Simulation summary

gaseous W(SiH3O)(OH)Cl2 by ωB97M-V//ωB97X-D3(BJ) → ground-state spin multiplicity 3
amorphous TiO2 surface bearing 4.1 OH groups per nm², reaction Mo(MeCp)(CO)2(NO) → Mo(CO)2(NO)* + MeCp* (Mo(MeCp)(CO)2(NO) = dicarbonyl(methylcyclopentadienyl)(nitrosyl)molybdenum), 1.46 nm² cell by HSE06-D3(BJ)//r2SCAN+rVV10 (remark: not checked against measurements; one patch of a glass that a learned potential made) → ΔE_r for forming the adsorbed products from the non-interacting reactants, with the surface annealed -0.33 eV
[BiCl(OH)(H2O)4]⁺(aq), pentagonal pyramidal, singlet by ωB97M-V/SMD//B3LYP-D4 with no outer waters → Bi charge in Knizia's intrinsic atomic orbital scheme 1.68 e, IAO charge on the Cl ligand -0.60 e, average H2O ligand charge (IAO) 0.11 e, IAO fragment charge of the hydroxido ligand -0.54 e, maximum hydrogen IAO charge 0.430 e
Al incorporated on the Si sublattice at the CoSi2/3C-SiC coincidence interface (both crystals (111)-oriented and Si-terminated), one solute atom per 1.10 nm², matched at 9:13 surface cells, rotated by 13.9°, SiC strained by 1.5% and 1.5% by DFT (PBEsol) (remark: the same calculation in r2SCAN missed its lab check; an idealized interface, with no sites tried inside the SiC) → change in Griffith work of interfacial separation per solute atom (Rice-Wang, negative if embrittling), solute on the CoSi2 fracture surface 0.25 eV